Calculated properties

[RPBE] diffusion of the pair of substitutional W and a vacancy on Al sites in bulk CsCl-type RhAl (remark: not checked against measurements; not relaxed in its magnetic state): E_mig = 3.37 eV
[r2SCAN] diffusion of the pair of substitutional P and a vacancy on Si sites along the coincidence interface of C54 TiSi2(001) with Si-terminated 3C-SiC(111), surface unit cell ratio 3:7, rotation angle 10.7°, SiC strain 1.6% and 1%, axis convention a < b < c (remark: this method missed its lab check; an idealized interface): energy barrier to migration along [110] = 1.98 eV, migration activation energy in-plane, at right angles to [110] = 1.98 eV, lowest activation energy for migration along the boundary minus that in the bulk = 1.37 eV, migration barrier in the easiest direction minus the bulk's, plus the segregation energy = -0.86 eV
[r2SCAN] diffusion of the pair of substitutional S and a vacancy on Sc sites in bulk Al3Sc (remark: this method missed its lab check; a path might leave an antisite behind): E_mig = 3.22 eV
[RPBE on r²SCAN geometries] V2AlC (P63/mmc), Rh migration by the vacancy mechanism, on Al's site, paired with a vacancy of Al (remark: not checked against measurements; activation energies built on it missed their lab check): Em in the (001) plane = 0.92 eV, energy of the highest solute–vacancy exchange transition state above the lowest-energy solute–vacancy pair = 0.92 eV
[r2SCAN] monoclinic ZrO2, Ge_i migration, path: the lowest for long-range travel within one plane, charge 0 (remark: not checked against measurements): E_mig = 2.64 eV
[PBEsol] diffusion of the W vacancy along the coincidence interface of tetragonal WSi2(110) with N-terminated TiN(111), domain-matched at 4:9 surface unit cells, 0.2° twist, TiN carrying strains of 1.2% and 0.4% (remark: the same calculation in r2SCAN missed its lab check; an idealized interface): energy barrier to migration along [-111] = 2.32 eV, lowest activation energy for migration along the boundary minus that in the bulk = -3.71 eV, migration barrier in the easiest direction minus the bulk's, plus the segregation energy = -5.93 eV
[optB86b-vdW on r²SCAN geometries] TiN (Fm-3m), Ir migration by the interstitial mechanism (remark: not checked against measurements): migration energy for three-dimensional diffusion = 0.57 eV, highest saddle-point energy along the Ir diffusion path relative to bulk Ir = 11.26 eV
[RPBE on r²SCAN geometries] tetragonal IrO2 (P4_2/mnm), vacancy-mediated migration of Os, occupying the Ir lattice site, associated with a missing Ir atom (remark: not checked against measurements; activation energies built on it missed their lab check): migration energy for three-dimensional diffusion = 4.52 eV, energy of the highest solute–vacancy exchange transition state above the lowest-energy solute–vacancy pair = 4.52 eV
[PBEsol on r²SCAN geometries] hexagonal Pd2Si (P-62m), vacancy-mediated migration of Ru, occupying the Pd lattice site, associated with a missing Pd atom (remark: not checked against measurements; activation energies built on it missed their lab check): activation energy for migration in the [001] direction = 1.53 eV, upper bound on the barrier to 3D long-range migration, Em = 1.93 eV, energy of the highest solute–vacancy exchange transition state above the lowest-energy solute–vacancy pair = 1.53 eV
[RPBE on r²SCAN geometries] TaN (P-6m2), Os migration by the interstitial mechanism (remark: not checked against measurements): Em in the (001) plane = 1.66 eV, upper bound on the barrier to 3D long-range migration, Em = 3.33 eV, highest saddle-point energy along the Os diffusion path relative to bulk Os = 13.93 eV
[r2SCAN] hexagonal Ti2AlN (P6_3/mmc), vacancy-mediated migration of Rh, occupying the Al lattice site, associated with a missing Al atom (remark: not checked against measurements; activation energies built on it missed their lab check): Em in the (001) plane = 0.88 eV, energy of the highest solute–vacancy exchange transition state above the lowest-energy solute–vacancy pair = 0.81 eV
[r2SCAN] MoP (P-6m2), Si migration by the interstitial mechanism (remark: not checked against measurements): activation energy for migration in the [001] direction = 1.07 eV, migration energy for three-dimensional diffusion = 1.36 eV, highest saddle-point energy along the Si diffusion path relative to bulk Si = 5.75 eV
[PBEsol on r²SCAN geometries] cubic RuSi (Pm-3m), vacancy-mediated migration of Ag, occupying the Si lattice site, associated with a missing Si atom (remark: not checked against measurements; activation energies built on it missed their lab check): migration energy for three-dimensional diffusion = 2.45 eV, energy of the highest solute–vacancy exchange transition state above the lowest-energy solute–vacancy pair = 2.45 eV
[optB86b-vdW on r²SCAN geometries] hexagonal NbSi2 (P6_222), W_i migration (remark: not checked against measurements): migration energy for three-dimensional diffusion = 0.86 eV, highest saddle-point energy along the W diffusion path relative to bulk W = 5.84 eV
[DD-PBE0] diffusion of the Al self-interstitial in bulk corundum Al2O3, defect charge state +3 (remark: the same calculation in r2SCAN missed its lab check; no finite-size charge correction): E_mig = 1.45 eV
[PBEsol] hcp Co (P63/mmc), Au migration by the vacancy mechanism, path: the lowest for long-range travel, on Co's site, paired with a vacancy of Co: E_mig = 1.14 eV
[HSE06] wurtzite BeO (P6_3mc), Zn_i migration, path: the lowest for long-range travel within one plane, charge +2 (remark: not checked against measurements): E_mig = 1.16 eV, volume of migration, defined as +∂Em/∂p = 0.7 Å^3, slope of migration energy vs. tensile biaxial strain in the (001) plane = 13 meV/%, minimum strain derivative of the migration barrier over orientations, uniaxial stress along [100] (tensile strain positive) = -2 meV/%, highest change in migration barrier per unit tensile strain over all orientations, uniaxial stress along [100] = 15 meV/%
[RPBE on r²SCAN geometries] tetragonal CuAl2 (I4/mcm), vacancy-mediated migration of Re, occupying the Al lattice site, associated with a missing Al atom (remark: not checked against measurements; activation energies built on it missed their lab check): Em in the (110) plane = 1.14 eV, upper bound on the barrier to 3D long-range migration, Em = 1.19 eV, energy of the highest solute–vacancy exchange transition state above the lowest-energy solute–vacancy pair = 1.14 eV
[RPBE on r²SCAN geometries] orthorhombic IrSi (Pnma), vacancy-mediated migration of Cd, Si-substitutional, in a pair with V_Si, axes chosen so that c > a > b (remark: not checked against measurements; an upper bound; activation energies built on it missed their lab check): activation energy for migration in the [010] direction = 1.37 eV, upper estimate of the hopping barrier for two-dimensional migration within the (001) plane = 1.93 eV, upper bound on the barrier to 3D long-range migration, Em = 2.21 eV, energy of the highest solute–vacancy exchange transition state above the lowest-energy solute–vacancy pair = 0.36 eV
[r2SCAN] Ni2Si (Pnma), Ca migration by the vacancy mechanism, on Ni's site, paired with a vacancy of Ni, axes b < a < c (remark: not checked against measurements; an upper bound; activation energies built on it missed their lab check): activation energy for migration in the [100] direction = 1.74 eV, upper bound on the barrier to 3D long-range migration, Em = 1.89 eV
[r2SCAN] hexagonal GeO2, Be_i migration, path: the lowest for long-range travel along one line, charge +2 (remark: not checked against measurements): E_mig = 0.49 eV, volume of migration, defined as +∂Em/∂p = 1.6 Å^3, slope of migration energy vs. tensile biaxial strain in the (001) plane = -9 meV/%, minimum strain derivative of the migration barrier over orientations, uniaxial stress along [100] (tensile strain positive) = -10 meV/%, highest change in migration barrier per unit tensile strain over all orientations, uniaxial stress along [100] = 6 meV/%
[optB86b-vdW on r²SCAN geometries] Au (Fm-3m), Mo migration by the vacancy mechanism, on Au's site, paired with a vacancy of Au (remark: not checked against measurements): migration energy for three-dimensional diffusion = 1.44 eV, energy of the highest solute–vacancy exchange transition state above the lowest-energy solute–vacancy pair = 1.44 eV, binding energy of the solute–vacancy pair (positive values mean binding) = 0.03 eV
[PBEsol on r²SCAN geometries] cubic Mo3Al (Pm-3n), vacancy-mediated migration of Na, occupying the Mo lattice site, associated with a missing Mo atom (remark: not checked against measurements; an upper bound; activation energies built on it missed their lab check): activation energy for migration in the [010] direction = 4.00 eV, upper bound on the barrier to 3D long-range migration, Em = 4.61 eV, energy of the highest solute–vacancy exchange transition state above the lowest-energy solute–vacancy pair = 2.13 eV
[PBEsol] diffusion of the pair of substitutional Mn and a vacancy on Si sites along the Σ11 (113)[1-10] symmetric tilt grain boundary in fluorite NiSi2 (remark: not checked against measurements): energy barrier to migration along [1-10] = 1.58 eV, energy barrier to migration along [33-2] = 1.98 eV, lowest activation energy for migration along the boundary minus that in the bulk = 0.30 eV, migration barrier in the easiest direction minus the bulk's, plus the segregation energy = -0.35 eV